amorphous TiO2 with 4.1 OH/nm², tetrakis(dimethylamido)titanium adsorbed on a full inhibitor layer of bis(dimethylamino)dimethylsilane (bound by SiMe2(NMe2)2 + H* → SiC4H12N* + C2H7N; 2.0 per nm²), supercell area of 1.46 nm²
functional: r2SCAN+rVV10
remark: one patch of a glass that a learned potential made
nearest-neighbour distance from the molecule's H to surface O: 2.34 Å
elevation of the precursor's Ti above the highest non-hydrogen atom of the undisturbed layer: 0.9 Å
Bader charge of the adsorbate: 0.02 e

bare monoclinic-phase ZrO2 (-111) substrate, C atom (in C5HF6O2; bonded to 3 F and C; one of 2 alike) of reacted hexafluoroacetylacetone (enol) (split into C5HF6O2 (on Zr) and H (on O)), at a coverage of 0.75/nm²
functional: PBEsol ΔSCF on r2SCAN+rVV10 geometries
remark: its lab check passed, but had no case like this; other products may be lower
carbon 1s ionisation energy referred to the adsorbate-free surface's vacuum level after calibration against a single measured line: 297.49 eV

GaAs(100)-(2×2), ending in As dimers with one H each, etch step *AsH + HF(g) → F (on 2 Ga) + *AsH-H (HF splitting its H-F bond), cell area 1.28 nm²
functional: r2SCAN+rVV10
remark: not checked against measurements
E_ads of the reactant prior to reaction (more negative = stronger binding): -0.32 eV
ΔE_rxn (separated reactants → product): -0.25 eV

surface reaction CH3C(CH)CHC(CH2)CH3(ads) + O(ads) → CH3C(C)CHC(CH2)CH3(ads) + OH(ads) on Ru(0001)
functional: RPBE//rev-vdW-DF2
remark: not checked against measurements
reaction energy with each species adsorbed separately: 0.26 eV

molybdenite (MoS2) (space group P63/mmc, hexagonal), F substitutional on S
functional: DD-RSH-CAM
minimum F–Mo interatomic distance in charge state 0: 2.13 Å
off-centre displacement of the F atom at charge 0: 0.36 Å
minimum F–Mo interatomic distance in charge state -1: 2.12 Å
off-centre displacement of the F atom at charge -1: 0.49 Å

Mg and Hf co-doped wurtzite AlN (8.33% and 8.33% of cation sites, respectively), (0001) growth plane, +2% biaxial strain, disorder represented by a single quasi-random Al40Mg4Hf4N48 supercell
functional: r2SCAN+rVV10
(Z*11 + Z*22)/2 of N, mean, with axis 3 along c: -2.59 e
mean BEC of N along c: -2.82 e

bixbyite In2O3 (space group Ia-3), La on In's site, C2-symmetric In site, neutral, 1e20 defects/cm³
functional: HSE06 (partly with r2SCAN force constants) + T-matrix and Boltzmann transport
remark: the same calculation in r2SCAN missed its lab check
⟨τph-def⁻¹⟩ at 0.5 THz: 0.018 ns⁻¹
⟨τph-def⁻¹⟩ at 1 THz: 0.31 ns⁻¹
⟨τph-def⁻¹⟩ at 1.5 THz: 2.4 ns⁻¹
⟨τph-def⁻¹⟩ at 2 THz: 21 ns⁻¹
⟨τph-def⁻¹⟩ at 3 THz: 49 ns⁻¹
⟨τph-def⁻¹⟩ at 4 THz: 35 ns⁻¹

neutral K atom interacting with a neutral As atom in vacuum, lowest-energy state found, classical scattering from the repulsive branch, as a function of c.m. collision energy
functional: scalar-relativistic r2SCAN
remark: not checked against measurements
diffusion cross section at 100 eV: 3.89 Å²
diffusion cross section at 300 eV: 2.27 Å²
diffusion cross section at 1000 eV: 1.11 Å²
diffusion cross section at 3000 eV: 0.543 Å²

amorphous InGaZnO4, O atom (neighbours Ga at 1.85 Å (which has 4 O), In at 2.19 Å (6 O), In at 2.23 Å (6 O), In at 2.63 Å (6 O); 3.93 Å from the defect) at an O vacancy (charge +2; the missing O was bonded to 2 Ga and 1 Zn; nearest metals Ga at 2.3 Å, Zn at 2.4 Å, Ga at 2.4 Å, Ga at 3.1 Å and In at 3.5 Å)
functional: HSE06 on r2SCAN geometries
remark: such values missed their lab check; a learned potential made the glass
oxygen-17 quadrupolar coupling C_Q: 4.31 MHz
electric field gradient asymmetry parameter: 0.10

the Si adatom on Si-terminated fluorite CoSi2(311), ideal cut, lowest-energy termination
functional: DFT (PBEsol)
remark: the same calculation in r2SCAN missed its lab check on pure metals' adatoms; this ideal face wouldn't be stable in equilibrium
migration energy barrier in the [0-11] direction: 0.72 eV
hopping barrier across [0-11]: 0.85 eV

the gas-phase dissociative ionization e⁻ + FeCl3 → FeCl2⁺ + Cl + 2 e⁻
functional: PBE0-D3(BJ)//ωB97X-D3(BJ)
remark: not checked against measurements
thermochemical threshold at 0 K: 12.45 eV

isolated Ti adatom on an unsupported GaS monolayer
functional: hybrid DFT (HSE06)
remark: the same atoms are lower as another defect; an unsure charge correction; such values missed their lab check
(-1/-2) double acceptor level above the valence band: 3.44 eV
(-1/-2) double acceptor level below the conduction band: -0.20 eV
CTL (-1/-2) w.r.t. vacuum: -3.33 eV

polar orthorhombic ZrO2 (space group 29) with a cation-site Ti fraction of 6.25%, ε = 0% (biaxial), (001) film, Zr30Ti2O64 SQS supercell, uniform P reversal, spacer and polar layers trading places
functional: HSE06 on r2SCAN+rVV10 geometries
remark: not checked against measurements
energy barrier for polarization reversal: 32.9 meV per formula unit

an isolated pair of neutral Fe and Mo atoms, lowest electronic state found, classical scattering by the repulsive part of the potential, by centre-of-mass energy
functional: scalar-relativistic PBE0
remark: not checked against measurements
diffusion cross section at 100 eV: 3.53 Å²
diffusion cross section at 300 eV: 2.32 Å²
diffusion cross section at 1000 eV: 1.35 Å²
diffusion cross section at 3000 eV: 0.714 Å²

RuO4 adsorbate on chlorinated P2_1/c HfO2(-111), 2.3 terminal and 6.9 bridging Cl nm⁻², 0.76 intact molecules per nm²
functional: RPBE-D3//r2SCAN+rVV10
remark: not checked against measurements
Ead (negative values indicate attraction to the surface): -0.36 eV

wurtzite GaN, Sc–vacancy complex (Sc_Ga–V_N), total magnetization (μB): 1 for q = 0, 2 for q = -1
functional: DD-r2SCAN + one-dimensional multiphonon theory with HSE06 coupling
remark: the spin is unsure; such values missed their lab check badly, and real capture can be far faster
electron trapping cross-section at 300 K, direct multiphonon mechanism, trap charge 0 before capture: 6.1e-17 cm²

Pca2₁ HfO2 with 12.5% Al on cation sites and compensating vacancies on 3.12% of O sites, dopants filling adjacent cation planes perpendicular to the b axis in turn, fully relaxed Hf28Al4O62 supercell
functional: r2SCAN+rVV10
average Born effective charge of Al: 3.29 e
average Born effective charge of Hf: 5.11 e
average Born effective charge of O: -2.52 e

(0001) surface of fluorinated α-Al2O3, 10.2 F atoms/nm², reaction Al(NH3)* + NH3(g) → Al(NH3)2* at a top Al atom (originally bonded to 3 F and 3 O), rebuilt surface structure, A_cell = 1.37 nm²
functional: ωB97M-V//r2SCAN+rVV10
remark: not checked against measurements; a state may be metastable; the starting site has a lower form; the surface has many rebuilt forms, and lower ones may exist
reaction energy of ligand uptake: -1.00 eV

Sr and Ti co-doped wurtzite AlN (8.33% and 8.33% of cation sites, respectively), zero stress, one Al40Sr4Ti4N48 special quasirandom structure (SQS)
functional: DFT-LDA
remark: not checked against measurements
cell length a: 3.174 Å
unit-cell parameter c: 5.020 Å

methylated amorphous SiO2 with 2.8 × 10¹⁴ Si-CH3/cm² and 1.4 × 10¹⁴ OH/cm² (SiOCH model), AlCl3 adsorbed on a full inhibitor layer of (dimethylamino)trimethylsilane (bound by SiMe3(NMe2) + H* → SiC3H9* + C2H7N; 0.7 per nm²), supercell area of 1.45 nm²
functional: transition-state theory on HSE06-D3(BJ)//r2SCAN+rVV10
remark: not checked against measurements; one patch of a glass that a learned potential made; the slab may have a lower form; with estimated vibrations
Arrhenius parameter Ea of molecular desorption at 250 °C: 1.18 eV
log10[k_des,mol (s⁻¹)] at 150 °C: 3.9
log10[k_des,mol (s⁻¹)] at 250 °C: 6.6
log10[k_des,mol (s⁻¹)] at 350 °C: 8.4

amorphous In-Zn oxide (In:Zn = 1:5), Zn atom (bonded to 4 O at 1.90 to 2.01 Å), defect-free, quenched sample 2
functional: LAK on r2SCAN geometries
remark: such values missed their lab check; a learned potential made the glass
C_Q(⁶⁷Zn): -22.4 MHz

Pt(111) surface carrying 5.0 adsorbed bromine atoms per nm², with no termination before adsorption, removal of one surface atom as Pt(g), cell area 0.80 nm²
functional: rev-vdW-DF2//r2SCAN+rVV10
remark: not checked against measurements; an upper bound
energy of removal at the most favourable site found, using surface ligands where any are needed: 6.23 eV

Co(0001) + adatom, reaction Co* + Hacac(g) → Co(acac)(g) + 0.5 H2(g) at the added Co atom (originally bonded to 3 Co), cell area 1.31 nm²
functional: RPBE//r2SCAN+rVV10
remark: not checked against measurements
net reaction energy per atom removed: 1.82 eV

lone Mo ad-atom on V(110)
functional: transition-state theory on r2SCAN+rVV10 with PBEsol's prefactor
remark: this method missed its lab check on barriers; the slab's magnetism may be an artefact
hopping rate per path in the easiest direction at 25 °C: 1.1e+07 s⁻¹
hopping rate per path in the easiest direction at 100 °C: 1.2e+08 s⁻¹
hopping rate per path in the easiest direction at 250 °C: 1.9e+09 s⁻¹
hopping rate per path in the easiest direction at 400 °C: 8.9e+09 s⁻¹

SnO2 (P42/mnm) with Ce on 4.17% of the Sn sites (1.1×10²¹ cm⁻³), periodic array of neutral dopants, at the undoped r2SCAN lattice, no spin-orbit coupling
functional: LAK on r2SCAN geometries
remark: not checked against measurements
mean energy of the lowest Ce f level in the conduction band (above the valence band edge): 2.46 eV
bottom of the lowest Ce f level in the conduction band (above the valence band edge): 2.46 eV
top of the lowest Ce f level in the conduction band (above the valence band edge): 2.46 eV
filling of the lowest Ce f level in the conduction band: 0.0 %
share on Ce of the lowest Ce f level in the conduction band: 100 %

β-Si3N4 (space group P63/m, hexagonal), O substitutional on N, N sublattice position coordinated by 3 Si atoms, mean separation 1.73 Å, total spin magnetization 0 μB (charge state +1), 1 μB (charge state 0)
functional: HISS
remark: one charge is never the lowest (negative U); such values missed their lab check
vertical excitation energy from the defect level to the CBM, initial charge state 0: 4.79 eV
Eem^vert (h⁺ capture, initial q = 0): 1.84 eV

gas-phase reaction InH2I → InHI + H
functional: PBE0-D3(BJ)
remark: not checked against measurements
bond dissociation energy at 298 K (as an enthalpy): 271.7 kJ mol⁻¹
molar reaction entropy Δ_rS_m at 298 K and 1 bar: 119 J/(mol K)

the gas-phase dissociative ionization e⁻ + MoCl5(OH) → MoCl5 + OH⁺ + 2 e⁻
functional: ωB97M-V//ωB97X-D3(BJ)
remark: not checked against measurements
thermochemical threshold at 0 K: 14.67 eV

gaseous FeCp(CO)2⁻, singlet, anion of: dicarbonyl(cyclopentadienyl)iron
functional: PBE0-D3(BJ)//ωB97X-D3(BJ)
remark: the triplet is spin-contaminated, so the true gap may differ much
E(triplet) − E(singlet): 0.56 eV

ordered Hf0.5Zr0.5O2 (space group Pc, monoclinic), Al–Si complex (Al_Zr–Si_Hf), -1 charge state, polar o-phase, Hf and Zr ordered on alternate (001) planes
functional: DFT (r2SCAN)
Bader effective charge of an individual O atom at a distance of 1.4 Å from the defect center: -1.42 e
Bader effective charge of an individual O atom at a distance of 1.6 Å from the defect center: -1.40 e
Bader effective charge of an individual O atom at a distance of 2.2 Å from the defect center: -1.46 e
Bader effective charge of an individual O atom at a distance of 2.4 Å from the defect center: -1.43 e
Bader effective charge of an individual O atom at a distance of 2.5 Å from the defect center: -1.50 e
Bader effective charge of an individual O atom at a distance of 2.6 Å from the defect center: -1.43 e

hydrogen interstitial (H_i) in a-In-Ga-Zn-O with In:Ga:Zn = 4:2:3, charge: +1, geometry: hydroxyl, O–Ga: 1.93 Å, O–In: 2.28 Å, H to next O: 1.66 Å
functional: DFT (r2SCAN)
remark: a learned potential made the glass; this method's wavenumbers just missed their lab check
O-H stretching vibration wavenumber without anharmonic correction: 2845 cm-1
d(O–H): 1.010 Å
Bader charge of H: 0.62 e

the reaction MoO(OH)Br2* + H* → MoOBr2* + H2O* on Si-terminated hexagonal MoSi2(10-11)
functional: harmonic transition-state theory on r2SCAN+rVV10//rev-vdW-DF2
remark: the same calculation in rev-vdW-DF2 missed its lab check on barriers; only an estimate, as no saddle converged
common logarithm of the rate constant of the forward reaction in s⁻¹ per site, at 200 °C and unit coverages: -2.1
common logarithm of the rate constant of the forward reaction in s⁻¹ per site, at 300 °C and unit coverages: 0.6
common logarithm of the rate constant of the forward reaction in s⁻¹ per site, at 400 °C and unit coverages: 2.4
log10 of the reverse reaction rate per site in s⁻¹ at unit coverages and 300 °C: 4.9